Within PBEsol on HSE06 geometries, a complex of Ga-site B and Ga-site Be in hexagonal GaN (charge 0, spin 1/2, about Cs symmetry, nucleus: Be with 3 N at 1.70 to 1.71 Å, part of the defect, 2.83 Å from the atom with the most spin) is found to have an isotropic ⁹Be HFCC a_iso of -0.37 MHz, an axial hyperfine constant (A∥ − a_iso)/2 of the ⁹Be nucleus of -0.35 MHz, a C_Q(⁹Be) of 2.05 MHz and a local spin population from Voronoi analysis of 0.005 electrons.
A complex of Ga-site Be and O-site C in monoclinic Ga₂O₃ (charge 0, spin 1/2, on the Ga site with 4 O at a mean 1.84 Å and the O site with 3 Ga at a mean 1.87 Å, about C1 symmetry, nucleus: Be with 3 O at 1.61 to 1.67 Å, part of the defect, 2.35 Å from the atom with the most spin) was studied in r2SCAN on HSE06 geometries (remark: this charge is never the stable one), where its isotropic ⁹Be HFCC a_iso equals -1.27 MHz, its axial hyperfine constant (A∥ − a_iso)/2 of the ⁹Be nucleus equals -1.64 MHz, its C_Q(⁹Be) equals 1.61 MHz and its local spin population from Voronoi analysis equals 0.066 electrons.
In-site Be in bixbyite In₂O₃ (Ia3̄) (charge 0, spin 1/2, on the In site with 6 O at a mean 2.19 Å, about C1 symmetry, nucleus: Be with 3 O at 1.60 to 1.66 Å, part of the defect, 2.99 Å from the atom with the most spin) was studied in r2SCAN on HSE06 geometries (remark: a lower, rearranged state exists), where its isotropic ⁹Be HFCC a_iso equals 0.38 MHz, its axial hyperfine constant (A∥ − a_iso)/2 of the ⁹Be nucleus equals -0.32 MHz, its C_Q(⁹Be) equals 1.90 MHz and its local spin population from Voronoi analysis equals -0.003 electrons.
Within r2SCAN on HSE06 geometries, a complex of a substitutional B atom and a substitutional Be atom in C (Fd3̄m) (charge 0, spin 1/2, about Cs symmetry, nucleus: Be with 3 C at 1.60 to 1.68 Å and 1 B at 2.03 Å, part of the defect, 1.68 Å from the atom with the most spin) (remark: probably depends on the cell's size) is found to have an isotropic ⁹Be HFCC a_iso of 3.24 MHz, an axial hyperfine constant (A∥ − a_iso)/2 of the ⁹Be nucleus of -2.66 MHz, a C_Q(⁹Be) of 2.79 MHz and a local spin population from Voronoi analysis of 0.068 electrons.